Li2MnSnSe4 (space group I-4) (+1.5% biaxial strain in the (001) plane) was studied in TASK, where its net magnetic moment μ equals 0.00 Bohr magnetons per atom.